Calculated properties

r2SCAN run on (001)-oriented Ti2WGa surface in P4/mmm (remark: on the Ti side of (001), O next to Ti, H to Ti and W) finished: r2SCAN energy of H2O fragments coadsorbed on neighboring sites = -2.68 eV
r2SCAN run on Y2CuAl8 in P4/mmm finished: shear modulus = 58 GPa, elastic modulus = 141 GPa
r2SCAN run on (011)-oriented Rh5Ga6 surface in Immm finished: electron work function = 4.25 eV
HSE06 run on LaZn2PN4 in P3_121 finished: formation enthalpy = -0.80 eV per atom
r2SCAN+rVV10 run on (010)-oriented CuAsTe surface in Pnma finished: electron work function = 5.00 eV
r2SCAN+rVV10, with faces that a learned potential relaxed and DFT didn't run on Hf3Ni3Sb4 in I-43d finished: 5 nm particle formation energy from slabs optimized with a machine learning potential rather than DFT = -0.395 eV per atom
r2SCAN run on (001)-oriented Ti2TaMo2 surface in I4/mmm finished: electron work function = 3.29 eV
HSE06 run on SrCa7Ge16O40 in C2 finished: theoretical energy gap including spin-orbit interaction = 4.57 eV, ρ_calc = 4.89 g/cc, decomposition energy (negative if stable) = 7 meV atom⁻¹
r2SCAN run on FeCo2 in I4/mmm, (102) surface finished: specific surface energy = 2.79 J/m2
HSE06 run on Ba5Ti2W2O15 in P-3m1 finished: theoretical lowest direct bandgap = 3.68 eV
r2SCAN run on Sr2Pd3Sb3 in Immm finished: magnetization M = 0.00 μB per atom
r2SCAN run on HfPt4Zn3 in Pmma finished: atomic volume = 15.2 A^3/atom
HSE06 run on La7Y24AlO48 in R-3 finished: atomic volume = 15.3 A^3/atom
r2SCAN run on Ba2NbO(PO4)2F in P1 finished: atomic volume = 17.1 A^3/atom
r2SCAN+rVV10 run on Cu2TcCl6 in R-3 finished: shear modulus = 11 GPa, elastic modulus = 30 GPa
r2SCAN run on (001)-oriented Mg2PdCd2 surface in I4/mmm finished: specific surface energy = 0.81 J/m2